tetragonal zinc nitride fluoride (Zn2NF) in P-4m2, #115 (external pressure of 5 GPa) was studied in DFT-PBEsol, where its calculated E_gap equals 0.00 eV. As measured, Zn2NF (phase not stated) at ambient pressure has a band gap of 2.8 eV.

Within DFT-PBEsol, monoclinic ordered Ga0.5Al1.5O3 in Cm, #8 (biaxial ε∥ = +1.5%, (001) plane) is found to have an energy difference ΔE with respect to the unstrained lattice of 4.843 meV atom⁻¹ and an average in-plane stress (tensile positive) of 5.594 GPa.

Within DFT-PBEsol, trigonal AlIn2AsP2 in P3m1, #156 (external pressure of 2 GPa) is found to have a V/N of 23.9 Å3/atom.

Within DFT-r2SCAN, trigonal PbHgSe2 in P3m1, #156 is found to have a calculated E_gap of 0.65 eV.

trigonal ordered ZnS0.5Se0.5 in P3m1, #156 (biaxial ε∥ = +2%, (0001) plane) was studied in DFT-PBE, where its cell parameter a equals 4.022 Å, its lattice constant c equals 6.402 Å, its ρ equals 4.477 g/cc, its average distance from each atom to its closest neighbor equals 2.406 Å, its minimum distance from Zn to its nearest neighbors equals 2.363 Å and its longest Zn bond length in the first coordination shell equals 2.489 Å.

Within DFT-r2SCAN, monoclinic Sn3Cu2Ag10Sb in Pm, #6 ([010] axis strained uniaxially by +0.8%) is found to have a longest Sn bond length in the first coordination shell of 3.072 Å and an average Poisson strain of -0.323 %.

Within PBE+U, monoclinic Fe4PtO5 in P2/m, #10 is found to have a largest atomic spin magnetic moment of 3.720 Bohr magnetons.

tetragonal cuprous aluminate (CuAlO2) in I-42d, #122 (biaxial ε∥ = +2.4%, (001) plane) was studied in SevenNet-0 (machine-learned potential), where its energy difference ΔE with respect to the unstrained lattice equals 5.667 meV atom⁻¹ and its average in-plane stress (tensile positive) equals 3.260 GPa.